First-principles data

Task: estimate the HISS result for an In vacancy near the interface of pseudomorphic In0.5Ga0.5As on InP(001) (8.1 Å into the In0.5Ga0.5As from interface 1, at a site bonded to 4 As) (remark: one site in one model; the same calculation in HSE06 missed its lab check).
Answer: E(-2/-3) − E_V, with E_V of In0.5Ga0.5As 0.81 eV

Q: What does r2SCAN with HSE06 band edges give for a Pt-for-Al substitution in monoclinic YAl3N4 (space group Cm) (ordered alloy, substitution at a 2a site surrounded by 4 nitrogen atoms on average 1.95 Å away, grown to best favour this substitution, with platinum and aluminum chemical potentials of -0.45 and -2.23 eV referenced to the pure elements) (remark: the host itself is unstable; the chemical potentials are unsure; an unsure finite-size correction; not checked against measurements)?
A: The formation energy (charge +3, Fermi level at VBM) is 1.44 eV.

Task: estimate the r2SCAN ΔSCF on r2SCAN+rVV10 geometries result for an F atom (bonded to Al of the surface) of intact adsorbed SF4 on clean α-Al2O3(0001) surface (at a coverage of 0.73/nm²) (remark: its lab check passed, but had no case like this; partly dissociated, with a bond stretched by over 18%; at best metastable, as a reacted form is lower; less sure, as electrons probably drifted into a level that the hole pulls down).
Answer: E_B(F 1s) (adsorbate-free surface E_vac = 0, calibrated to one experimental line) 690.84 eV

Task: estimate the DD-PBE0 on HSE06 geometries result for Ge on Al's site next to Zr on Al's site in wurtzite AlN (space group P63mc) (charge +1, spin 1/2, about Cs symmetry, nucleus: Al with 4 N at 1.85 to 1.90 Å, 3.2 Å from the atom with the most spin, mean of 2 alike) (remark: this charge is never the stable one).
Answer: Voronoi atomic spin population ρ 0.005 electrons

Q: What does r2SCAN molecular dynamics give for the recoil ejection of Ti from the surface of fluorinated anatase TiO2(001), with 4.7 terminal F per nm² (kick along the outward normal to the Ti atom, which has 5 Ti-O bonds to the surface and lies 1.67 Å below the highest atom, 1.28 nm² cell at 0 K, one trajectory after a recoil of 15.93 eV, the departing fragment being the kicked atoms with any ligands that hung on them, less any that have broken away)?
A: The Δz(t = 88.8 fs) of the outgoing fragment is 3.51 angstrom, the Δz(t = 121.8 fs) of the outgoing fragment is 4.06 angstrom and the Δz(t = 151.75 fs) of the outgoing fragment is 4.52 angstrom.

Q: What does DFT-r2SCAN give for an added Mo atom in a-MgSiO3 (charge +1 e, most stable site in each amorphous cell, cell-averaged) (remark: a learned potential made the glass)?
A: The electrons lost by Mo according to Bader charge analysis is 0.85 e and the net magnetic moment (spin) is 5 Bohr magnetons.

Q: What does r2SCAN+rVV10 give for tungsten 3-mer on clean hexagonal La2O3(0001) (most stable three-dimensional or standing geometry)?
A: The smallest W-W separation within the cluster is 2.33 angstrom, the d_min(O_surf) is 2.05 angstrom, the net Bader charge of the cluster is 0.38 e, the net Hirshfeld spin moment of the cluster is 1.7 Bohr magnetons and the cluster adhesion energy referenced to the unrelaxed gas-phase cluster in its supported shape (positive means bound) is 3.78 eV.

Task: estimate the DFT-HSE06 result for a Ti–C defect pair (Ti_{Si}–C_{Si}) in β-Si3N4 (charge -1, spin 1/2, about Cs symmetry, nucleus: N with 1 C at 1.34 Å, 1 Si at 1.71 Å and 1 Ti at 1.99 Å, 1.99 Å from the atom with the most spin).
Answer: isotropic part of the nitrogen-14 hyperfine tensor -2.64 MHz, ¹⁴N anisotropic hyperfine constant b (A∥ = a + 2b) -0.53 MHz, Voronoi atomic spin population ρ 0.019 electrons, s-orbital spin population in the atom's PAW sphere -0.001 electrons and p-projected spin magnetization within the atom's PAW sphere -0.008 electrons

Task: estimate the DFT-r2SCAN result for an O atom (bonded to 1 In and 2 Ga; 3.88 Å from the defect) at an O vacancy (charge +2; the missing O was bonded to 1 In and 2 Ga; nearest metals Ga at 2.1 Å, Ga at 2.2 Å, In at 2.8 Å, In at 3.4 Å and In at 3.5 Å) in non-crystalline In–Ga–Zn oxide with [In]:[Ga]:[Zn] = 3:1:1 (remark: such values missed their lab check; a learned potential made the glass).
Answer: C_Q (e²qQ/h) of ¹⁷O 4.33 MHz and EFG tensor asymmetry 0.62

Task: estimate the optB88-vdW on rev-vdW-DF2 geometries result for an ordered monolayer of the phosphonic acid C4H11O3P (R-PO(OH)2 → RPO3H* + ½ H2, R = butyl) on bare Re(0001) (3.81 molecules per nm², 1 per cell) (remark: not checked against measurements).
Answer: per-molecule reaction energy ΔE_r (from the uncoated surface and gaseous reactant, ΔE_r < 0 favorable) -2.67 eV

Q: What does LC-ωPBE-D3(BJ)/SMD//B3LYP-D4 give for the aqueous reaction in which H2O2 combined with HCl oxidizes the silicon–silicon bond of Si(SiH3)2F-SiH3 (a molecular model of silicon) (microsolvated by 3 additional waters, 1 M etchant with its components preassociated, oxidation in a single step) (remark: this method missed its lab check; the change with temperature is unreliable)?
A: The log10 of the Eyring rate constant per bond (s⁻¹) at 80 °C and 1 M preassociated etchant is -6.7.

Q: What does rev-vdW-DF2 give for (CH3)2NNH2 adsorbed on Ru(0001) precovered with 1.3 cod per nm² (1.59 nm² cell, cod: 1,5-cyclooctadiene) (remark: this method missed its lab check on clean surfaces; the clean surface's cell may differ in width)?
A: The change in E_ads with respect to the pristine surface (positive = less strongly bound) is 0.39 eV.

Q: What does DFT-r2SCAN give for a Si–Sc defect pair (Si_{Hf}–Sc_{Hf}) in polar orthorhombic HfO2 (space group Pca2_1) (charge -2, C1 symmetry, local vibrational mode: the only one, mainly a stretch of O-Si) (remark: may lie within the host's longitudinal optical band)?
A: The fractional contribution to the kinetic energy of the mode from one oxygen atom located 1.68 Å from the defect silicon is 0.62 and the proportion of the vibrational mode's kinetic energy localised on the silicon of the defect is 0.19.

Q: What does r2SCAN+rVV10 give for the reaction Hf-O + HBr → Hf-Br + H-O of one molecule with one Hf-O bond in amorphous HfSiO4 (at one 1.99 Å bond picked for a low transition state, with the attacked Hf bonded to 5 O, and the leaving O to 1 Si and 1 Hf at an angle of 109° to the bond) (remark: a learned potential made the glass; other bonds change too; the attacked bond doesn't fully break)?
A: The ZPE-corrected minus uncorrected reaction energy (both measured from the free gas and the empty glass) is 0.15 eV.

Task: estimate the DFT-HSE06 result for nitrogen vacancy near the Al2SiO5/GaN(0001) interface (interface 2: N-polar GaN(000-1) against Al2SiO5, site 0.8 Å into GaN with 3 Ga and 1 Si neighbours) (remark: one site in one model; one charge is only metastable; includes a wider rearrangement of the stack; this method missed its lab check; includes rebonding).
Answer: defect transition level above the valence band of GaN for charge -1 → 0, without lattice relaxation after the transition 1.88 eV, relaxation energy after the vertical transition from charge -1 to 0 1.45 eV and ΔQ = (Σ m_i ΔR_i²)^½ between charge states 0 and -1 17.8 amu^½ Å

Q: What does B3LYP-D4/C-PCM give for the first transition state in the aqueous cleavage of the Al-N bond of Al(OH)2(H2O)-NHAl(OH)2(H2O) (a cluster model of AlN) by acetic acid (3 further explicit waters, etchant at 1 mol/L, a path on which the metal first binds the new group; at this point: Al-O forms and H transfer)?
A: The r(Al–N_leaving) is 1.992 angstrom, the magnitude of the imaginary frequency ν‡ is 400 1/cm, the forming Al–O bond distance is 2.141 angstrom and the forming bond–leaving group bond angle is 179 °.

Task: estimate the DFT-HSE06 result for interstitial oxygen close to the interface of a HfO2/SiO2 bilayer on (001)-oriented Si0.75Ge0.25 biaxially strained to the Si lattice constant (6.6 Å into the Si0.75Ge0.25 from interface 4, the lower (001) face of Si0.75Ge0.25 against SiO2, bonded to 2 Si at charge 0, Fermi level at the VBM of Si0.75Ge0.25, against O2 molecules) (remark: one site in one model; not converged with the cell's size; not checked against measurements).
Answer: defect formation energy in charge state 0 -2.83 eV

Task: estimate the DFT-PBEsol result for polar orthorhombic (Pca21) ZrO2 with La on 6.25% of the cation sites and compensating vacancies on 1.56% of the O sites (clamped to the polar phase's (001) plane at -1% biaxial strain, in its own lowest orientation, one quasi-random Zr30La2O63 cell) (remark: not checked against measurements).
Answer: energy above the polar Pca2_1 film 0.0 meV per formula unit

Task: estimate the rev-vdW-DF2 result for loss of N(CH3)2 from adsorbed Al(N(CH3)2)F, giving AlF* + N(CH3)2* on Al-terminated D023-ZrAl3(110) (remark: this method missed its lab check).
Answer: activation energy from the adsorbed reactant 0.88 eV

Q: What does PBEsol ΔSCF on r2SCAN+rVV10 geometries give for a Si atom (in Cl2HSi; bonded to H and 2 Cl, and to O of the surface) of reacted SiHCl3 (split into Cl2HSi (on Cu and O) and Cl (on Cu)) on clean Cu2O(111) (at a coverage of 0.81/nm²) (remark: not checked against measurements; another termination may be more stable; the surface is metastable, as it has a lower form; includes a rearrangement of the slab; other products may be lower; less sure, as electrons probably drifted into a level that the hole pulls down)?
A: The E_B(Si 2p3/2) − E_B(Si 2p3/2 of gaseous SiHCl3, site bonded to H and 3 Cl) is -1.50 eV.

Task: estimate the r2SCAN ΔSCF on r2SCAN+rVV10 geometries result for a C atom (in a molecule with no bond to the surface; bonded to 2 H, O and C; one of 2 alike) of intact adsorbed SiHMe(OEt)2 on silanol-terminated SiO2 (α-cristobalite, (101) face) with 4.9 single ≡Si–OH sites per nm² (at a coverage of 0.61/nm²) (remark: not checked against measurements).
Answer: core-level C 1s binding-energy shift (relative to C bonded to 2 H, O and C in gaseous SiHMe(OEt)2) 0.20 eV, initial-state part of the C 1s shift (relative to C bonded to 2 H, O and C in gaseous SiHMe(OEt)2) 0.87 eV and final-state (screening) part of the C 1s shift (relative to C bonded to 2 H, O and C in gaseous SiHMe(OEt)2) -0.67 eV

Q: What does PBEsol on HSE06 geometries give for an O vacancy (charge +1; spin moment 1 μB; 1.8 Å into the amorphous ZrO2 from the interface; nearest its centre are O at 2.0 Å, Zr at 2.2 Å and O at 2.3 Å) in a stack of amorphous ZrO2 on amorphous Al2O3 (remark: atoms' shifts narrowly missed their lab check; one small model of the interface)?
A: The defect-induced initial-state Zr 3d core-level shift for one atom 2.5 Å from the defect center is 0.24 eV, the defect-induced initial-state O 1s core-level shift for one atom 2.7 Å from the defect center is 0.19 eV, the defect-induced initial-state Zr 3d core-level shift for one atom 2.8 Å from the defect center is -0.02 eV, the defect-induced chemical shift of the oxygen 1s binding energy (initial state, one atom, lower-valued of 2 environments at 3.0 Å from the defect centre) is 0.32 eV, the initial-state O 1s BE shift due to the defect for the atom with the higher of 2 distinct values 3.0 Å from its center is 0.53 eV and the defect-induced initial-state O 1s core-level shift for one atom 3.1 Å from the defect center is 0.11 eV.

Task: estimate the detailed balance with unit sticking on optB88-vdW//rev-vdW-DF2 result for CH3C(CH2)NH2 adsorbed on the Pt (111) facet (remark: the same calculation in rev-vdW-DF2 missed its lab check on binding energies).
Answer: log10 of the desorption rate constant in s⁻¹ at 200 °C -1.2, log10 of the desorption rate constant in s⁻¹ at 300 °C 2.4 and log10 of the desorption rate constant in s⁻¹ at 400 °C 4.8

Task: estimate the rev-vdW-DF2 result for CoH(PF3)* → CoH* + PF3* on Co/Si-terminated CoSi2(110) (remark: this method missed its lab check).
Answer: activation energy from the adsorbed reactant 0.40 eV

Q: What does HSE06 ΔSCF on r2SCAN+rVV10 geometries give for a Cl atom (bonded to 2 Zn of the surface) of reacted SiMe3Cl (split into C3H9Si (on F) and Cl (on Zn)) on fluorinated wurtzite ZnO(10-10) (F coverage 11.9 nm⁻²) (at a coverage of 0.75/nm²) (remark: its lab check passed, but had no case like this; the surface is metastable, as it has a lower form; other products may be lower)?
A: The E_B(Cl 2p3/2) (adsorbate-free surface E_vac = 0, calibrated to one experimental line) is 205.22 eV.

Q: What does rev-vdW-DF2 give for the transition state for H diffusion into Si-terminated ZrSi2(021) (axes c < a < b, 1.6 H atoms/nm², between its most stable site up to 2.58 Å deep and that 2.58 to 5.16 Å deep)?
A: The maximum relaxation distance of any host atom is 0.20 angstrom and the host deformation energy is 0.18 eV.

Q: What does ωB97X-D3(BJ) give for the gas-phase protolysis WO(CH3O)2Cl2 + CH3OH → WO(CH3O)3Cl + HCl?
A: The entropy of activation at 298 K with respect to the free reactants (singlet channel, 1 bar standard state) is -166.1 J/(mol K) and the change in zero-point energy on going from the free reactants to the singlet transition state is -7.2 kJ mol⁻¹.

Q: What does rev-vdW-DF2 give for CH3CH2OH(ads) → CH3CH2O(ads) + H(ads) on Me-amd-precovered (2.5 nm⁻²) Rh(111) (1.57 nm² cell, Me-amd: N,N'-dimethylacetamidinate) (remark: this method missed its lab check on clean surfaces' barriers; it binds differently on the clean surface; the clean surface's cell may differ in width)?
A: The change in apparent activation energy relative to the clean surface, both measured from the gas phase is -0.14 eV.

Task: estimate the DFT-HSE06 result for a Sc–Mn defect pair (Sc_{Ga}–Mn_{Ga}) in GaN (charge 0, spin 2, about Cs symmetry, nucleus: Ga with 4 N at 1.93 to 1.96 Å, 3.22 Å from the atom with the most spin, mean of 2 alike) (remark: the isotropic part lacks core polarization).
Answer: smallest-magnitude principal value of the ⁶⁹Ga hyperfine tensor 16.9 MHz, middle principal value of A(⁶⁹Ga) by magnitude 17.2 MHz and ⁶⁹Ga principal hyperfine coupling constant (largest in magnitude) 21.2 MHz

Q: What does RPBE//rev-vdW-DF2 give for SiH(CH3)3 on Br-precovered Mo(110) (5.3 Br/nm²) (1.12 nm² of surface per periodic cell) (remark: the same calculation in rev-vdW-DF2 missed its lab check on clean surfaces; the layer rearranges into a higher form than its reference, and a lower one may exist)?
A: The adsorption energy ΔE_ads (exothermic negative) is 0.75 eV.

Q: What does DFT-HSE06 give for a P-for-Zn substitution in cubic ordered Mg0.25Zn0.75Se (space group P-43m) (ordered phase of the alloy) (remark: a charge may not be stable; the host's gap may be too narrow)?
A: The charge-state transition level (3+/2+) referenced to the VBM is 0.46 eV, the charge-state transition level (3+/2+) under the CBM is 2.18 eV, the charge-state transition level (2+/+) referenced to the VBM is 0.57 eV and the charge-state transition level (2+/+) under the CBM is 2.07 eV.

Task: estimate the r2SCAN with half a core hole result for an O atom (neighbours In at 2.01 Å (which has 4 O), In at 2.07 Å (6 O), In at 2.10 Å (6 O)) in a-InZnO (In:Zn = 1:1) (melt-quench model no. 7, without defects, 1 eV smearing, energy calibration from the experimental ZnO peak position) (remark: such values missed their lab check; a learned potential made the glass).
Answer: O K-edge absorption threshold (taken at a cross-section of 0.25 Mb) 531.27 eV, center of mass of the O K-edge XAS spectrum between 528 and 548 eV 538.42 eV, O K-edge NEXAFS peak position (1st of 4) 534.7 eV, absorption peak position E_peak at the O K edge (peak 2 of 4) 536.7 eV, energy position of peak 3 of 4 in the O K-edge absorption spectrum 538.7 eV and energy of the 4th of 4 peaks in the oxygen K-edge X-ray absorption spectrum 543.9 eV